DFT results

HSE12 gives CoAgSb2 (P-3m1) a calculated band gap of 0.00 eV.